First-principles data

With hybrid DFT (HSE06), we obtain for a Se substitutional on O in α-aluminium oxide [R-3c, No. 167] (net charge +4, off-centre Se in the optimised geometry, akin to an interstitial with an adjacent vacancy) a smallest eigenvalue of the on-site force-constant matrix of Se of 9.4 eV/Å², an on-site force constant of Se along the intermediate principal axis of 32.8 eV/Å² and an on-site force constant of Se along the stiffest direction of 37.5 eV/Å².